Simulation summary

Q: What does r2SCAN on HSE06 geometries give for a F$_{i}$-F$_{O}$ pair in m-HfO$_2$ (charge +1, spin 1/2, on the O site with 3 Hf at a mean 2.08 Å, about C1 symmetry, nucleus: O with 3 Hf at 2.07 to 2.16 Å and 1 O at 2.22 Å, 2.22 Å from the atom with the most spin) (remark: a lower, rearranged state exists; in a test radical the isotropic part was over 25% off the all-electron value)?
A: The isotropic hyperfine parameter a for ¹⁷O is -64.7 MHz and the ¹⁷O anisotropic hfi parameter (A∥ − a)/2 is -38.5 MHz.

Task: estimate the RPBE//rev-vdW-DF2 result for SiC adsorbed on the Si-terminated CoSi$_2$(111) surface (remark: the same calculation in rev-vdW-DF2 missed its lab check).
Answer: E$_{form}$ (ref. CH$_4$(g), SiH$_4$(g), H$_2$(g)) 2.67 eV

Task: estimate the HSE06 ΔSCF on r2SCAN+rVV10 geometries result for an N atom (in C8H24N4Ta; bonded to 2 C and Ta, and to Al of the surface; one of 2 alike) of reacted Ta(NMe2)5 (split into C8H24N4Ta (on Al and O) and C2H6N (on Al)) on pristine (0001) facet of α-phase Al$_2$O$_3$ (coverage 0.73 per nm²) (remark: not checked against measurements; other products may be lower).
Answer: core-level N 1s binding-energy shift (relative to N bonded to 2 C and Ta in gaseous Ta(NMe2)5, the mean over its unlike such atoms) 1.51 eV

Task: estimate the a mean-field microkinetic model on r2SCAN+rVV10//rev-vdW-DF2 (worse than guessing on published processes) result for thermal ALD of Ru on Ru(0001) from RuCp2, then O2 (doses: 10 Pa for 2 s then 100 Pa for 10 s, with 5 s purges) (remark: this model missed its lab check; the model has no sink for the precursor's carbon, so any that stays limits growth; self-limited growth, with solid RuO2 favoured).
Answer: net Ru GPC at 300 °C 1.9 atoms/nm²

Task: estimate the r2SCAN on r2SCAN+rVV10 geometries result for reacted NH (turned into H2NO (with OH from the slab, on Si)) on OH-terminated α-quartz SiO$_2$(0001) with 9.7 OH nm⁻² as geminal silanols (coverage 0.70 per nm²) (remark: other products may be lower).
Answer: vacuum-level shift upon adsorption (vs. the adsorbate-free surface) -0.20 eV

Q: What does HSE06 ΔSCF give for an O atom (bonded to 2 Zr at 2.04 to 2.17 Å and 1 Hf at 2.15 Å; 2.4 Å from the defect's centre; 1.9 Å into the orthorhombic Hf0.5Zr0.5O2 from the interface) at interstitial H (charge -1; 0.4 Å into the amorphous SiO2 from the interface) in a stack of orthorhombic Hf$_{0.5}$Zr$_{0.5}$O$_2$(100) film on an amorphous SiO$_2$ substrate (remark: atoms' shifts narrowly missed their lab check; one small model of the interface; the alloy is an ordered stand-in)?
A: The core-level O 1s binding-energy shift (relative to the mean line inside the orthorhombic Hf0.5Zr0.5O2 without the defect) is -0.37 eV.

Q: What does r2SCAN+rVV10 give for a 6-atom Ni cluster on monolayer WS2 (unreacted with the surface) (remark: this method missed its lab check)?
A: The energy of the heaped or upright form less the flat-lying form is 0.23 eV.

Task: estimate the rev-vdW-DF2 result for the CHCHCHC/Co(0001) adsorption system (remark: this method missed its lab check).
Answer: formation energy (reference species: CH$_4$(g), H$_2$(g)) 4.13 eV

Task: estimate the HSE06 (partly with r2SCAN force constants) + T-matrix and Boltzmann transport result for Ta on Ge's site in diamond-cubic Ge (Fd-3m) (charge -1, 2 unpaired electrons, no free-carrier scattering, 1e20 defects/cm³) (remark: the same calculation in r2SCAN missed its lab check on dopants that give free carriers; leaves out scattering by the defect's spin or reorientation; from a small supercell, whose images affect the defect strongly).
Answer: average phonon-defect scattering rate at 0.5 THz due to the mass difference only 0.025 ns⁻¹, average phonon-defect scattering rate at 1 THz due to the mass difference only 0.56 ns⁻¹, average phonon-defect scattering rate at 1.5 THz due to the mass difference only 6.8 ns⁻¹, average phonon-defect scattering rate at 2 THz due to the mass difference only 57 ns⁻¹, average phonon-defect scattering rate at 3 THz due to the mass difference only 21 ns⁻¹ and average phonon-defect scattering rate at 4 THz due to the mass difference only 9.0 ns⁻¹

Task: estimate the HSE result for the point defect V$_{P}$ in GaP (charge 0, spin 1/2, about Cs symmetry, nucleus: Ga with 3 P at 2.38 to 2.48 Å, 3.64 Å from the atom with the most spin) (remark: this charge is never the stable one).
Answer: net unpaired spin inside the atomic Voronoi polyhedron 0.130 electrons, l = 0 projected spin population in the atom's PAW sphere 0.049 electrons, p-orbital spin population in the atom's PAW sphere 0.054 electrons and d-projected spin magnetization within the atom's PAW sphere 0.006 electrons

Q: What does PBEsol ΔSCF on r2SCAN+rVV10 geometries give for a surface Zr atom (bonded to 6 O, and to F of the adsorbate; 1.3 Å below the adsorbate-free surface's top heavy atom) beside reacted HF (split into F (on Zr) and H (on O)) on bare, unpassivated (-111) surface of the monoclinic polymorph of ZrO$_2$ (coverage 0.75 per nm²) (remark: its lab check passed, but had no case like this; other products may be lower; less sure for a transition metal in a compound)?
A: The Zr 3d5/2 core-level shift with respect to the substrate line is 0.13 eV.

Task: estimate the HSE result for a V_In–H complex near the a-Al$_2$O$_3$/bixbyite In$_2$O$_3$(001) interface (3.7 Å into the bixbyite In2O3 from interface 1) (remark: one site in one model).
Answer: net magnetic moment (spin only) in charge state +1 1 μB, shortest interatomic distance from the H atom to a bonded neighbour, O, charge state +1 0.967 Å, IAO-based partial atomic charge on H at total charge +1 0.40 e and largest Hirshfeld-projected spin on any one atom, an O atom, charge state +1 0.49 μB

Task: estimate the DFT-LDA result for beryllium-substituted zincblende Al$_{0.67}$Sc$_{0.33}$N with a cation-site dopant fraction of 12.5% balanced by vacancies at 4.17% of the nitrogen positions (stress-free, one quasi-random Al26Sc16Be6N46 cell) (remark: not checked against measurements).
Answer: energy relative to the wurtzite phase 99.7 meV per formula unit

Task: estimate the r2SCAN+rVV10 result for MoCl$_5$ on hydroxylated anatase TiO$_2$(001) with 4.7 terminal OH per nm² (coverage 0.78 per nm², intact) (remark: the real surface's reconstruction is left out).
Answer: closest bonding distance of adsorbate Mo to surface O 2.14 Å, d$_{min}$(H···Cl) for O-H···Cl hydrogen bonds donated by the surface 2.37 Å and largest change in Mo–Cl bond distance upon adsorption 0.118 Å

Task: estimate the a collision-limit estimate on CCSD(T)//PBE0-D3(BJ) result for the gas-phase reaction ZnH(NH2) → Zn(NH2) + H (remark: not checked against measurements).
Answer: log10 of an upper bound on the high-pressure rate constant in s⁻¹ at 200 °C -22.2, log10 of an upper bound on the high-pressure rate constant in s⁻¹ at 300 °C -15.4 and log10 of an upper bound on the high-pressure rate constant in s⁻¹ at 400 °C -10.7

Task: estimate the r2SCAN with HSE06 band edges result for the point defect Re$_{Si}$ in N$_2$OSi$_2$ (No. 36) (in the growth that favours it most, with chemical potentials relative to the elements of 0 eV for Re and -1.69 eV for Si) (remark: not checked against measurements).
Answer: formation energy at the VBM for charge state +2 1.10 eV, formation energy at the VBM for charge state +1 2.16 eV, formation energy at the VBM for charge state 0 5.02 eV, formation energy at the VBM for charge state -1 9.60 eV, formation energy at the VBM for charge state -2 14.13 eV and E$_{form}$ (E$_F$ at midgap) 5.02 eV

Task: estimate the rev-vdW-DF2 result for the sublimation 1/2 Zr2(C6H18N4Si)2(NMe2)4(s) → ZrC10H30N6Si(g) (C6H18N4Si has SMILES CN(C)[Si]([N-2])(N(C)C)N(C)C) (molecular crystal, space group C2/c, 2 formula units per primitive cell) (remark: this method missed its lab check on differences between like compounds; this functional's sublimation energies depend on the pseudopotentials).
Answer: static-lattice sublimation energy 280.1 kJ/mol and molar sublimation enthalpy Δ_subH_m(298 K) 276.6 kJ/mol

Q: What does r2SCAN+rVV10 give for ZrO$_2$:(Gd,Ta) in the polar Pca2₁ phase, on 3.12% and 3.12% of cation sites respectively (stress-free, one quasi-random Zr30GdTaO64 cell, uniform polarization reversal with the polar and spacer layers swapping roles) (remark: the band's highest image may be no saddle; another path to the same state is lower; 4f levels left out)?
A: The V$_{TS}$ per cation is 36.92 Å³ and the calculated bandgap (at the transition state) is 4.7 eV.

In experiments on CaGa4 (I4/mmm), a = 4.365, c = 10.65 Å (BaAl4 type).
Task: estimate the r²SCAN result for CaGa$_4$ (No. 139).
Answer: lattice parameter a 4.325 Å and length of lattice vector c 10.620 Å

Q: What does LDA on r2SCAN+rVV10 geometries give for a free-standing (111) slab of polar orthorhombic (Pca21) Hf$_{0.5}$Zr$_{0.5}$O$_2$ with 2 cation layers (polar axis c, Hf and Zr in alternate planes, with 4 × (O replaced by 2 F) on each face per 45 Å² cell) (remark: not checked against measurements; it may have no barrier to the lower form; only metastable)?
A: The vacuum-level shift on going from the negatively to the positively polarised face is -0.37 eV.

Task: estimate the PBE0-D3(BJ) result for the gas-phase reaction Se(NEt2)2 → Se(NHEt)(NEt2) + C2H4 (remark: not checked against measurements).
Answer: heat of reaction at 298 K (ΔH, negative if exothermic) 89.2 kJ/mol and entropy of reaction, ΔS$_{rxn}$ (T = 298 K, P = 1 bar) 176 J/(mol K)

Task: estimate the harmonic transition-state theory on r2SCAN+rVV10//rev-vdW-DF2 result for the elementary step CCC* → C2* + C* on CoSi(100) with mixed Co/Si termination (remark: the same calculation in rev-vdW-DF2 missed its lab check on barriers; the surface itself rearranges; the slab's lower magnetic state isn't used).
Answer: common logarithm of the rate constant of the back reaction in s⁻¹ per site, at 300 °C and unit coverages 8.1

Q: What does r²SCAN give for the hcp Ru(0001) / L12 Al3Li(111) junction (listed from the bottom up, matched at 4:1 surface cells, strained by up to 2.3%, close-packed rows parallel) (remark: an idealized interface)?
A: The interplanar distance across the Ru/Al$_3$Li interface (Ru lower, Al$_3$Li upper) is 2.05 Å, the nearest-neighbour Ru–Li distance from the lower Ru to the upper Al$_3$Li is 2.68 Å and the nearest-neighbour Ru–Al distance from the lower Ru to the upper Al$_3$Li is 2.55 Å.

Q: What does RPBE//rev-vdW-DF2 give for the reaction Rh(CH2CHCH2)3(g) + 18 H2O(g) → Rh(s) + 9 CO2(g) + 51/2 H2(g) (remark: this method missed its lab check, putting depositions too far uphill)?
A: The electronic energy of reaction is 6.67 eV, the reaction free energy at 200 °C with each gas at 1 bar is -5.65 eV, the reaction free energy at 300 °C with each gas at 1 bar is -7.29 eV and the reaction free energy at 400 °C with each gas at 1 bar is -9.00 eV.

Q: What does transition-state theory on r2SCAN+rVV10 give for the reaction C2F3O2* → C2F3O* + O* at a full inhibitor layer of CF3COOH (bound by CF3COOH → C2O2F3* + ½ H2; 6.1 per nm²) on bare Cu(111) (1.48 nm² cell) (remark: this method missed its lab check on layers' densities and losses; other bonds change too)?
A: The log10(A/s⁻¹) for the forward reaction at 250 °C is 13.2 and the log10 of the first-order rate constant of the forward reaction in s⁻¹ at 250 °C is -8.4.

Q: What does ωB97X-D3(BJ) give for gaseous BFI2⁻ (doublet, anion of: fluorodiiodoborane)?
A: The B-F internuclear distance is 1.359 Å, the boron–iodine distance (centre to ligand) is 2.286 Å, the bond angle ∠(F–B–I) is 111 ° and the I–B–I interatomic angle is 111 °.

Task: estimate the GGA-PBEsol result for grain-boundary diffusion of H along the Σ11 (113)[1-10] symmetric tilt boundary of fcc Al (remark: the same calculation in r2SCAN missed its lab check).
Answer: segregation energy referenced to the solute's lowest-energy site in bulk Al (negative values favor segregation) -0.15 eV

Task: estimate the LC-ωPBE-D3(BJ)/SMD//B3LYP-D4 result for the breaking of the silicon–oxygen bond of Si(OSiH$_3$)$_3$-OH, a cluster mimicking SiO$_2$, by the F⁻ anion with the NH$_4$⁺ cation in water (3 further explicit waters, etchant at 1 mol/L, its parts already together, associative path) (remark: this method missed its lab check; in ωB97M-V/SMD it lies below a neighboring minimum, so is no barrier from that side; a structure keeps a stray imaginary mode).
Answer: relative Gibbs energy of TS2 (hydrogen transfer, 25 °C, separated reactants as zero) 47.8 kJ/mol

Q: What does PBE0-D3(BJ) on r2SCAN+rVV10 geometries give for one Xe atom in borophosphosilicate glass (Si$_{28}$B$_6$P$_4$O$_{75}$, B:P:Si = 3:2:14) (at one cell's bottleneck, in a ring of 7 Si, 1 B and 8 O atoms, centred 1.62 Å from the nearest atom of the undisturbed glass, closest contact Xe to B 2.68 Å) (remark: not checked against measurements; the glass is a bond-switching model)?
A: The percolation barrier for permeation through the glass, measured from the free gas is 3.00 eV and the diffusion barrier (highest point on the lowest-barrier path through the glass, relative to the lowest-energy site) is 3.27 eV.

Q: What does G₀W₀@r2SCAN + r2SCAN+rVV10 relaxation energies give for interstitial Al in wurtzite CdS (P63mc) (remark: a lower state may be missing; the guest may have taken a host atom's site; an unsure finite-size correction; a charge may not be stable; not converged with the cell's size; not checked against measurements)?
A: The (3+/2+) CTL above the VBM is 1.61 eV.

Q: What does PBE0-D3(BJ)//ωB97X-D3(BJ) give for gaseous Si(NEtMe)(OMe)3 (name: (ethylmethylamino)trimethoxysilane) (remark: not checked against measurements)?
A: The first vertical ionization energy is 8.12 eV and the adiabatic ionization energy (AIE) is 7.44 eV.

Task: estimate the r2SCAN-D4/SMD//B3LYP-D4 result for the Si–O bond-breaking step in the wet etching of SiO$_2$ (modeled by the Si(OSiH$_3$)(OH)$_2$-OSiH$_3$ cluster) by aqueous HF with acetic acid (3 further explicit waters, etchant at 1 mol/L, its parts already together, associative path) (remark: this method missed its lab check; in ωB97M-V/SMD it lies below a neighboring minimum, so is no barrier from that side).
Answer: relative Gibbs energy of TS2 (hydrogen transfer, 25 °C, separated reactants as zero) 30.4 kJ/mol and Gibbs energy ΔG of the Si–O bond-breaking transition state TS3 at 25 °C referenced to infinitely separated reactants 34.6 kJ/mol